crystal, symmetry, functional, second-order elastic constant C46 [GPa]
Hf4C2O, "C2/m, #12", r²SCAN, -30.0